Simulation summary

With rev-vdW-DF2//r²SCAN+rVV10, we obtain for the reaction P2(g) → P2* (adsorption of a growth species) on clean AlAs(001)-c(4×4)β surface (1.28 nm² cell) (remark: not checked against measurements; a bond of the slab itself opens) a ΔE_ads, negative for binding of -0.72 eV.

With HSE06-D3(BJ) on r²SCAN+rVV10 geometries, we obtain for the system of one Ne atom and an unsupported 1H-WSe2 monolayer with one vacant Se site in its upper face (remark: r2SCAN+rVV10 missed its lab check on the few such cases measured) an E_ads,phys (upper side, < 0 if bound) of -0.058 eV.

With r²SCAN+rVV10, we obtain for one H2O molecule on free-standing graphene with a hexagonal pore made by removing one C6 ring (remark: r2SCAN+rVV10 missed its lab check on the few such cases measured; the molecule can also react with the sheet) a physisorption energy (negative if bound) of -0.263 eV.

Calculations on one Cl2 molecule on free-standing monolayer h-BN with a 16-atom hole (four rings, fused as in pyrene) whose 10 rim atoms each carry one H (the relaxed defect's two sides differ, and one is called the upper) with r²SCAN+rVV10 (remark: r2SCAN+rVV10 missed its lab check on the few such cases measured; the molecule can also react with the sheet) yield an adsorption energy (in its physisorption well on the way in from above, negative if bound) of -0.284 eV.

With rev-vdW-DF2 on r²SCAN+rVV10 geometries, we obtain for one HF molecule on defect-free suspended single-layer InSe (remark: r2SCAN+rVV10 missed its lab check on the few such cases measured) a physisorption energy (negative if bound) of -0.148 eV.

Calculations on Cl_ad on the (111) face of Rh (1.8 Cl atoms/nm², most stable site) with RPBE on rescaled rev-vdW-DF2 geometries (remark: the same calculation in rev-vdW-DF2 missed its lab check on pure metals) yield an E_ads of Cl vs. HCl(g) − ½ H2(g), negative if exothermic of -0.80 eV.

With HSE06-D3(BJ)//r²SCAN+rVV10, we obtain for the reaction Sb2(g) → Sb2* (adsorption of a growth species) on bare InP(111)A-(2×2) (1.80 nm² cell) (remark: not checked against measurements) a ΔE_ads (negative when energetically favorable) of -2.65 eV.

With r²SCAN+rVV10 on rescaled rev-vdW-DF2 geometries, we obtain for N adsorbed on Ni/Si-terminated NiSi(010) (axes b < a < c, 1.7 N atoms/nm², most stable site) (remark: the same calculation in rev-vdW-DF2 missed its lab check on pure metals) a ΔE_N = E(N*) + (3/2) E(H2, gas) − E(*) − E(NH3, gas) of -0.24 eV.